At the PET-OMat-S (machine-learned potential) level, TaNb3As2P2 (space group Cm, #8) (biaxially strained by +2% in the (001) plane) shows a strain energy of 11.09 meV atom⁻¹ and an avg. in-plane stress (+ = tension) of 5.055 GPa.
According to PBE, HfSnO4 (space group P-4m2, #115) has a me* of 0.30 m_0.
According to PBEsol, Y2GaVO7 (space group Cm, #8) (uniaxial [010] strain of -2.25%) has a strain energy of 1.609 meV atom⁻¹ and an axial stress under uniaxial loading (tensile positive) of -1.443 GPa.
According to PBE+U, V7FeO12 (space group Cm, #8) has a net magnetization of 0.8 μ_B/atom.
According to r2SCAN, HfTiSi2 (space group Cmmm, #65) has an average volume per atom of 16 Å^3/atom.
According to PBE, LiNiOS (space group P3m1, #156) has a calculated bandgap energy of 0.0 eV.
At the PBEsol level, FePt3 (space group P4/mmm, #123) shows a lattice parameter a of 3.865 Å, a unit-cell edge length c of 3.822 Å, a crystal density of 18.64 g/cm3, a mean nearest-neighbour distance of 2.718 Å, a shortest Fe–neighbor distance in the first coordination shell of 2.718 Å and a largest Fe–ligand distance in the first coordination shell of 2.733 Å. When FePt3 (isoferroplatinum, Pm-3m) is measured, the density is 18.42 g/cm³ (calculated from X-ray cell).
According to r2SCAN, Mg2CdCaSe4 (space group Cm, #8) (biaxially strained by +3% in the (001) plane) has a me* of 0.22 m_0.
At the SevenNet-0 (machine-learned potential) level, LaNdCrO4 (space group I4mm, #107) shows a modulus of rigidity (Hill average) of 61.00 GPa, an isotropic Young's modulus in the Voigt–Reuss–Hill (VRH) scheme of 159.3 GPa, an elastic stiffness constant C11 of 275.7 GPa, an elastic stiffness constant C12 of 123.8 GPa, an elastic stiffness constant C13 of 68.98 GPa and an elastic stiffness constant C33 of 192.1 GPa.
According to HSEsol, SnPtS4 (space group C2/m, #12) (constrained to the SnPtSe4 lattice) has a calculated Eg^dir of 1.615 eV.
According to PW91, an isolated sheet of Sb4S3SeTe2 (ε = +4% along the shortest lattice translation, zero transverse strain) (remark: doubtful) has an ionization potential of 5.4 eV.
According to PBE, Sc2TiBiO6 (space group R3, #146) has an average volume per atom of 13 Å^3/atom.
According to revPBE, SnSi9 (space group I-4, #82) has a calculated bandgap energy of 0.6 eV.
According to PBEsol, molybdenum monocarbide (MoC) (space group F-43m, #216) (constrained to the TaC lattice) has a mean nearest-neighbour distance of 2.076 Å and an average Mo-site bond length (4 nearest neighbors) of 2.076 Å.
At the PBEsol level, MgCdIn4O8 (space group F-43m) (-3% uniaxial strain along [110], other dimensions held) shows an axial stress under uniaxial loading (tensile positive) of -6.855 GPa.
At the PBEsol level, NbWN2Br2 (space group P-6m2) shows a crystal density of 8.488 g/cm3, a mean nearest-neighbour distance of 2.367 Å, a lattice parameter a of 3.108 Å, a unit-cell edge length c of 10.86 Å and an average W-site bond length (6 nearest neighbors) of 2.625 Å.